CaFeNiAs₂ (#119), (100) face, 6.0 Å thick layer
functional: r2SCAN meta-GGA
remark: not the ground state
surface energy: 1.15 J/m²

dihafnium nitride (#164), (101̄0) face, 8.3 Å thick layer
functional: HSE06 hybrid DFT
remark: doubtful: it includes the strain energy of another functional's geometry
surface energy: 2.79 J/m²

HfTi₂Si₂ (#127), (100) face, 3.4 Å thick layer
functional: r²SCAN+SOC
surface energy: 2.57 J/m²

La4AgAl (P4/mmm), (101) surface, 10.9 Å film
functional: r²SCAN-L
remark: doubtful: it includes the strain energy of another functional's geometry
surface energy: 0.89 J/m²

Pd₂In (#12), (110) face, 3.7 Å thick layer
functional: BLYP
remark: doubtful: it includes the strain energy of another functional's geometry
surface energy: 0.73 J/m²

RaCd2P2 (I4/mmm), (101) surface, 12.2 Å film
functional: PET-MAD-S 1.6 (machine-learned potential)
surface energy: 0.69 J/m²

Fe₂CoPd₃ (#123), (110) face, 3.7 Å thick layer
functional: vdW-DF-C09
remark: doubtful: it includes the strain energy of another functional's geometry
surface energy: 2.44 J/m²

Hf₂GaC (#166), (112̄0) face, 4.9 Å thick layer
functional: r²SCAN+SOC
remark: doubtful: it includes the strain energy of another functional's geometry
surface energy: 2.53 J/m²